DFT results

We ran RPBE on a (2 0 1)-oriented tetragonal CdNi2Y2 surface in P4/mbm (remark: relaxed again to a volume 9% larger than its try's) and found that its RPBE adsorption energy of N is -0.73 eV.

We ran r2SCAN on orthorhombic CuPrGe3 in Cmmm and found that its crystal density is 7.11 g/cm³, its energy relative to competing phases is 56 meV/atom and its N(E_F) is 0.26 per eV per atom.

We ran r2SCAN on Sc4Sn3O12 in P-1 and found that its magnetization M is 0.00 Bohr magnetons per atom.

When tetragonal ZnRh5Co4 in P4/mmm is calculated with r2SCAN, the maximum local moment m_max is 2.28 μB, the magnetisation μ_0M is 1.16 T, the unsigned degree of spin polarisation at E_F is 53 % and the lowest energy among non-FM spin configurations, referenced to FM is 18 meV per magnetic atom.

When tetragonal AlMn4Sb4 in I4/m is calculated with r2SCAN, the average surface energy γ_avg of the Wulff particle is 0.44 J/m², the percentage area of the main crystallographic form in the equilibrium habit is 69 %, the flatness of the equilibrium crystal shape is 1, the elongation of the equilibrium crystal shape is 2.09, the sphericity Ψ of the equilibrium particle shape is 0.82 and the formation energy of a 5 nm nanoparticle is -0.050 eV atom⁻¹.

When rhombohedral Hf6Rb2N9 in R-3 is calculated with r2SCAN, the energy relative to competing phases is 65 meV/atom and the N(E_F) is 0.34 per eV per atom.

We ran r2SCAN on orthorhombic Ta2YO5N in Pnma and found that its K_0 is 192 GPa.

We ran r2SCAN on BaAl2O(BO3)2 in R32 and found that its crystal density is 3.02 g/cm³, its energy relative to competing phases is 18 meV/atom and its crystal binding energy relative to isolated atoms is 6.52 eV atom⁻¹.

We ran r2SCAN+rVV10 on the (010) surface of BiSc2SbO8 in Imm2 (remark: about 0.5 eV more on a face of like energy) and found that its semi-local DFT ionization potential (IP) is 7.72 eV and its E_vac − E_CBM (semilocal DFT) is 6.91 eV.

When SrSiO2(OH)2 in Cc is calculated with r2SCAN, the magnetization M is 0.00 Bohr magnetons per atom.

We ran r2SCAN on tetragonal TaCu2AgTe4 in P-42m and found that its crystal density is 6.72 g/cm³, its energy relative to competing phases is -5 meV/atom and its crystal binding energy relative to isolated atoms is 3.77 eV atom⁻¹.

We ran r2SCAN on monoclinic GaCsTe2 in C2/c and found that its crystal density is 4.52 g/cm³, its energy relative to competing phases is 23 meV/atom and its crystal binding energy relative to isolated atoms is 2.90 eV atom⁻¹.

When beta-YF3-type LuF3 is calculated with r2SCAN, the ΔH_f is -4.39 eV atom⁻¹. As measured, LuF3 (Pnma) has a formation enthalpy of -1680 kJ/mol (orthorhombic, 298 K).

We ran HSE06 on As2Te3 in P-3c1 and found that its computed VBM–CBM gap is 0.69 eV. When As2Te3 (C2/m) is measured, the band gap is 1.0 eV (298 K).

We ran r2SCAN on a (1 1 2)-oriented orthorhombic PdZrSb surface in Pnma and found that its work function φ is 4.37 eV.

We ran a learned potential (on structures that it relaxed and DFT didn't) on Ca9In2O12 in P1 (ion: Ca, by: vacancy, directions: 1) and found that its ML-potential V_Ca hopping barrier E_mig for the easiest percolating pathway is 1.13 eV.